crystal & symmetry & theory & result \\
\hline
Ga₂TeS₂ & I4₁md, no. 109 & phonons at Γ and the response to a field (r²SCAN+rVV10) & static permittivity, as AMSET was given it 8.6; polar phonon's effective energy 31 meV \\
germanium monoxide & P2₁2₁2₁, no. 19 & r²SCAN's bands fitted to HSE06's (with spin-orbit coupling) & band gap of the bands used, in HSE06 with spin-orbit coupling 1.67 eV \\
Pt3Si4 & C2/m & r2SCAN meta-GGA & net moment 0.00 μB per atom \\
Zr₆CuPb₂(202̄1) slab & P6̄2m, no. 189 & r2SCAN meta-GGA & surface energy 1.61 J/m² \\